DFT results

[PBEsol, harmonic] Sc3AlBr3 (space group No. 221), element: Sc: single-axis r.m.s. vibration amplitude of scandium at 298 K calculated with the PBEsol functional = 0.094 Å